With r²SCAN, we obtain for LaPtAu [Pmma] a CIE 1976 lightness of 71, an a* value of 5, a colour coordinate b* of -1 and a CIELAB chroma C* of 5.
With r²SCAN, we obtain for Zr9Cu2P4 [P4/mbm] a CIE 1976 lightness of 75, an a* value of 2, a colour coordinate b* of 5 and a CIELAB chroma C* of 5.
Calculations on Zr4Ni3Al16 [P4/mmm] with r²SCAN yield a CIE 1976 lightness of 77, an a* value of 0.00, a colour coordinate b* of 0.00 and a CIELAB chroma C* of 0.00.
With r²SCAN, we obtain for Ta5Ni [C2/m] a CIE 1976 lightness of 83, an a* value of 1, a colour coordinate b* of 4 and a CIELAB chroma C* of 4.
With r²SCAN, we obtain for Ca2CuAu6 [P-3m1] a CIE 1976 lightness of 84, an a* value of 3, a colour coordinate b* of 7 and a CIELAB chroma C* of 8.
With r²SCAN, we obtain for ZrCu6Al6 [Immm] a CIE 1976 lightness of 79, an a* value of 0.00, a colour coordinate b* of 2 and a CIELAB chroma C* of 2.
With r²SCAN, we obtain for CaMgPt2P2 [Pmc21] a CIE 1976 lightness of 72, an a* value of 0.00, a colour coordinate b* of 1 and a CIELAB chroma C* of 1.
Calculations on Ni3In2Sn [P6/mmm] with r²SCAN yield a CIE 1976 lightness of 77, an a* value of 8, a colour coordinate b* of 12 and a CIELAB chroma C* of 15.
Calculations on CaIn2Bi2 [Cmcm] with r2SCAN+rVV10 yield a CIE 1976 lightness of 87, an a* value of 1, a colour coordinate b* of 3 and a CIELAB chroma C* of 3.
With r²SCAN, we obtain for La2MgIn3 [Fmmm] a CIE 1976 lightness of 79, an a* value of 3, a colour coordinate b* of 4 and a CIELAB chroma C* of 5.
With r²SCAN, we obtain for Zr2Fe5B4 [Fmmm] a CIE 1976 lightness of 76, an a* value of 2, a colour coordinate b* of 1 and a CIELAB chroma C* of 2.
Calculations on SrIrGa5 [P4/mmm] with r²SCAN yield a CIE 1976 lightness of 82, an a* value of 0.00, a colour coordinate b* of 4 and a CIELAB chroma C* of 4.
With r²SCAN, we obtain for Mg2Ga [Pnma] a CIE 1976 lightness of 90, an a* value of 0.00, a colour coordinate b* of -2 and a CIELAB chroma C* of 2.
Calculations on MgZn3 [Pmmn] with r²SCAN yield a CIE 1976 lightness of 91, an a* value of 1, a colour coordinate b* of -1 and a CIELAB chroma C* of 1.
With r²SCAN, we obtain for Y2Co3Al [P63/mmc] a CIE 1976 lightness of 80, an a* value of 2, a colour coordinate b* of 0.00 and a CIELAB chroma C* of 2.
Calculations on Zr4Cu2C [Fd-3m] with r²SCAN yield a CIE 1976 lightness of 74, an a* value of 9, a colour coordinate b* of 2 and a CIELAB chroma C* of 9.
Calculations on Mg2GaAl [P4/mmm] with r²SCAN yield a CIE 1976 lightness of 91, an a* value of -1, a colour coordinate b* of -3 and a CIELAB chroma C* of 3.
Calculations on V2CoRh [P4/mmm] with r²SCAN yield a CIE 1976 lightness of 84, an a* value of 1, a colour coordinate b* of 0.00 and a CIELAB chroma C* of 1.
Calculations on Cr3RuRh2 [P4/mmm] with r²SCAN yield a CIE 1976 lightness of 83, an a* value of 5, a colour coordinate b* of 5 and a CIELAB chroma C* of 7.
Calculations on MgMnNiRh [F-43m] with r²SCAN yield a CIE 1976 lightness of 78, an a* value of 0.00, a colour coordinate b* of 9 and a CIELAB chroma C* of 9.
With r²SCAN, we obtain for niobium phosphide [P-6m2] a CIE 1976 lightness of 76, an a* value of 0.00, a colour coordinate b* of 4 and a CIELAB chroma C* of 4.
Calculations on Sc2TaRu3 [Cmmm] with r²SCAN yield a CIE 1976 lightness of 77, an a* value of 1, a colour coordinate b* of 2 and a CIELAB chroma C* of 2.
Calculations on Ho5Ni2Sb [I4/mcm] with r²SCAN yield a CIE 1976 lightness of 77, an a* value of 0.00, a colour coordinate b* of 7 and a CIELAB chroma C* of 7.
Calculations on Sr4ZnSi3 [Pmm2] with r²SCAN yield a CIE 1976 lightness of 69, an a* value of -2, a colour coordinate b* of 0.00 and a CIELAB chroma C* of 2.